DFT results

BLYP run on CSi3 in P-4m2 finished: density of states within about 0.4 eV of the Fermi energy = 0.091 states/eV per atom
PET-OMat-S+D3(BJ) (machine-learned potential) run on W3MoS4Se4 in Pmm2, neutral W vacancy (site 1 of 3), 24-atom cell, from the pure elements finished: E_form = 6.1 eV
MACE-MPA-0+D3(BJ) (machine-learned potential) run on Al5InP6 in P1, Ga incorporated on the Al sublattice (site 1 of 5), substituted fraction x = 1/10 finished: substitutional energy = 0.4 eV
DFT-r2SCAN run on BaTaS3 in P63/mmc finished: unit-cell edge length a = 6.923 Å, lattice constant c = 5.700 Å [experiment: a = 6.846, c = 5.744 Å (hexagonal, BaVS3 type)]
DFT (LDA) run on Al5InN6 (10-10) surface in P31m, 14.4 Å thick film finished: computed direct band gap = 2.471 eV
DFT-PBEsol run on Ta3VO10 in Pm, N substituting for O (site 10 of 10), 2.5% N finished: net spin magnetic moment per cell = 1 μ_B, maximum site-projected spin moment = 0.554 μ_B
r²SCAN+D3(BJ) run on Bi3SbTe6 in Cm, sheet, 2 layers (remark: doubtful) finished: E_vac − E_CBM = 4.3 eV
PBE+D3(BJ) run on TaMoS4 in Pmmn, Se substituting for S (next to 1 Mo and 2 Ta), 1 in 16 finished: substitutional energy = 0.6 eV